Formula; Space group; Case; Theory; Remark; Result
NiPtCo; P4/nmm; (100) facet, slab thickness = 6.6 Å; DFT (PBEsol); doubtful; E_surf 2.48 J m⁻²
AlGaLi2O4; C2/m; (010) facet, slab thickness = 5.8 Å; DFT (PBE); -; calculated E_g^dir 3.114 eV
NbTiO4; Cmmm; (100) facet, slab thickness = 13.2 Å; DFT (PBEsol); -; work function 4.82 eV
ThCr2Si2-type Rh2BaAs2; -; -; r2SCAN+rVV10; -; electronic density of states near the Fermi level (within about 0.2 eV) 0.665 states/eV per atom
Al4Ga2PAs5; P3m1; Te on the As site (Te_As) (site 5 of 5), 1 of 15 replaced; DFT (PBEsol); doubtful: it includes the strain energy of another functional's geometry; substitution energy E_sub 0.97 eV
MoS2; -; freestanding sheet; DFT-LDA; -; "calculated largest eigenvalue gap in the neighborhood of the Fermi level 1.867 eV; calculated HOMO-LUMO gap 1.867 eV"
ordered CdS0.5Se0.5; R3m; -; DFT (PBE); -; enthalpy of formation -0.64 eV/atom
GeTiO4; Cmmm; (100) facet, slab thickness = 6.5 Å; DFT (PBE); -; E_surf 0.30 J m⁻²
NbC; I4/mmm; Ta substituting for Nb, under +0.75% of biaxial strain in the (001) plane, 1 in 16; DFT (PBE); -; substitution energy E_sub -0.07 eV
Si5C; P-6m2; neutral vacancy on the Si sublattice (V_Si) (site 4 of 5), 36-atom supercell; r2SCAN meta-GGA; -; maximum host-atom displacement Δr_max 0.448 Å
ordered AlP0.6As0.4; Cm; neutral vacancy on the As sublattice (V_As) (site 2 of 2), 30-atom supercell, elemental reference states; AM05; doubtful: it includes the strain energy of another functional's geometry; defect formation enthalpy ΔH_f 3.58 eV
Te2Se; C2; -; PBEsol+D3(BJ); doubtful: it relaxed to a cell whose proportions differ from the given one's by over 8%; enthalpy of mixing ΔH_mix with respect to pure P3121 selenium and P3121 tellurium -30.87 meV atom⁻¹
L21 Co2FeGe; -; (110) facet, slab thickness = 4.0 Å; DFT (PBEsol); -; "average nearest-neighbor distance ⟨d_NN⟩ 2.367 Å; film thickness measured between the outermost atomic centers 2.265 Å; shortest interatomic distance d_min 2.342 Å"
C40 TaGe2; -; (0001) facet, slab thickness = 11.2 Å; r2SCAN meta-GGA; -; electronic density of states near the Fermi level (within about 0.2 eV) 0.663 states/eV per atom
TiZrSe3Te; Pm; -; r2SCAN+D3(BJ); -; electronic density of states near the Fermi level (within about 0.4 eV) 0.273 states/eV per atom
beta-Pt2Si; -; (10-10) facet, slab thickness = 5.6 Å; DFT-LDA; -; electronic density of states near the Fermi level (within about 0.2 eV) 0.393 states/eV per atom
rock-salt HfN; Fm-3m; -; DFT-LDA; doubtful; electronic density of states near the Fermi level (within about 0.4 eV) 0.283 states/eV per atom
BiSbTe3; R3m; sheet, 1 layer; r2SCAN+rVV10; -; calculated bandgap energy 1.02 eV
FeTaSe4; Cm; sheet, 4 layers; PBE+D3(BJ); doubtful; "average nearest-neighbor distance ⟨d_NN⟩ 2.442 Å; z_max − z_min of the atomic positions 22.13 Å; average spacing between adjacent layers 6.251 Å"
Cd2Y2KCsN4; I-42m; -; DFT (PBEsol); doubtful: the gap is so narrow that the bands may be inverted; effective mass of electrons 0.24 m₀
Zn4Se2STe; Pm; -; PET-MAD-S 1.6 (machine-learned potential); -; enthalpy of formation -0.80 eV/atom
K2LiAlH6; R-3m; Pt substituting for Li, 1 in 4; DFT (PBE); doubtful; calculated largest eigenvalue gap in the neighborhood of the Fermi level 1.251 eV
Al2Ti; P2_1/m; -; DFT (PBEsol); -; electronic density of states near the Fermi level (within about 0.4 eV) 0.689 states/eV per atom
Pb3S2Se; P-3m1; (11-20) facet, slab thickness = 8.4 Å; DFT-LDA; -; calculated E_g^dir 1.113 eV